We ran HSE06 on r²SCAN+rVV10 geometries on ZnO in the NaCl (B1) structure containing 4.17% calcium on the metal sites (stress-free, one quasi-random Zn46Ca2O48 cell) (remark: not checked against measurements) and found that its highest filled level relative to the wurtzite phase's (aligned at the anions) is 0.02 eV and its lowest empty level relative to the wurtzite phase's (aligned at the anions) is 0.25 eV.
We ran HSE06 on r²SCAN+rVV10 geometries on AlN in the NaCl (B1) structure containing 20.8% boron on the metal sites (stress-free, one quasi-random Al38B10N48 cell) (remark: not checked against measurements) and found that its highest filled level relative to the wurtzite phase's (aligned at the anions) is 0.67 eV and its lowest empty level relative to the wurtzite phase's (aligned at the anions) is -0.83 eV.
When (Mg, O)-codoped rock-salt AlN with 4.17% of the cations replaced by Mg and 4.17% of the anions by O (stress-free, one quasi-random Al46Mg2N46O2 cell) is calculated with HSE06 on r²SCAN+rVV10 geometries (remark: not checked against measurements), the highest filled level relative to the wurtzite phase's (aligned at the anions) is 0.77 eV and the lowest empty level relative to the wurtzite phase's (aligned at the anions) is 1.42 eV.
When zinc blende Ga0.75Sc0.25N with Al on 33.3% of the cation sites (stress-free, one quasi-random Ga20Al16Sc12N48 cell) is calculated with HSE06 on r²SCAN+rVV10 geometries (remark: not checked against measurements), the highest filled level relative to the wurtzite phase's (aligned at the anions) is -0.11 eV and the lowest empty level relative to the wurtzite phase's (aligned at the anions) is -0.29 eV.
We ran HSE06 on r²SCAN+rVV10 geometries on Al0.83Sc0.17N in the NaCl (B1) structure containing 8.33% gallium on the metal sites (stress-free, one quasi-random Al36Sc8Ga4N48 cell) (remark: not checked against measurements) and found that its highest filled level relative to the wurtzite phase's (aligned at the anions) is 0.99 eV and its lowest empty level relative to the wurtzite phase's (aligned at the anions) is -0.56 eV.
When zinc blende GaN with Mg on 12.5% of the cation sites and Hf on 12.5% of the cation sites (stress-free, one quasi-random Ga36Mg6Hf6N48 cell) is calculated with HSE06 on r²SCAN+rVV10 geometries (remark: not checked against measurements), the highest filled level relative to the wurtzite phase's (aligned at the anions) is -0.21 eV and the lowest empty level relative to the wurtzite phase's (aligned at the anions) is -0.12 eV.
We ran HSE06 on r²SCAN+rVV10 geometries on layered hexagonal phase of Ga0.75Sc0.25N with an yttrium cation fraction of 2.08%, constrained to stay flat (stress-free, one quasi-random Ga35Sc12YN48 cell) (remark: not checked against measurements) and found that its highest filled level relative to the wurtzite phase's (aligned at the anions) is 0.82 eV and its lowest empty level relative to the wurtzite phase's (aligned at the anions) is -0.09 eV.